First-principles data

TiMoS2Te2 (space group P-6m2), +1.5% (0001) biaxial strain
functional: LDA
calculated band gap: 0.0 eV

CuPt-ordered In0.5Ga0.5As, (0001) biaxial strain, ε∥ = +2.4%, ε⊥ = 0
functional: GGA-PBEsol
⟨dNN⟩: 2.533 angstrom
smallest first-neighbour distance of gallium: 2.468 angstrom
maximum first-shell Ga–neighbour separation r_max: 2.567 angstrom

FeCo (space group Pm-3m), at the lattice parameters of FePd
functional: r²SCAN
⟨dNN⟩: 2.632 angstrom
mean Co-site bond distance (CN = 8): 2.632 angstrom

tungsten triselenide (WSe3) (space group P-42_1m)
functional: PBE+D3(BJ)
formation energy per atom: 0.3 eV atom⁻¹